Simulation summary

ScNbGe2Te2 (space group P4mm) by r²SCAN (remark: doubtful: it includes the strain energy of another functional's geometry) => formation energy per atom -0.62 eV per atom
W3MoB8 (space group P3m1) by GGA-PBE => formation energy per atom -0.37 eV per atom
SnCdO2 (space group Pm) by GGA-PBE => formation energy per atom -1.09 eV per atom
FeNi (space group Pm-3m) by vdW-DF-cx => formation energy per atom 0.10 eV per atom
CdHg2Te3 (space group Imm2) by GGA-PBEsol => formation energy per atom -0.22 eV per atom
Al3Sb2As (space group P3m1) by SevenNet-0 (machine-learned potential) => formation energy per atom -0.27 eV per atom
Sn2SiGe3 (space group Cm) by revPBE (remark: doubtful: it includes the strain energy of another functional's geometry) => formation energy per atom 0.09 eV per atom
InBiSe2 (space group R-3m) by GGA-PBEsol => formation energy per atom -0.38 eV per atom
KLiTaNbO6 (space group R3) by MACE-MPA-0+D3(BJ) (machine-learned potential) => formation energy per atom -2.72 eV per atom
AsAl3B2N6 (space group P3m1) by PET-OMAD-S (machine-learned potential) (remark: doubtful: it includes the strain energy of another functional's geometry) => formation energy per atom -0.71 eV per atom
Cu4CoPtNi2 (space group P4/mmm) by MACE-MPA-0 (machine-learned potential) => formation energy per atom 0.04 eV per atom
ordered NiGe0.25Si0.75 (space group Pm) by LDA (remark: doubtful: it includes the strain energy of another functional's geometry) => formation energy per atom -0.51 eV per atom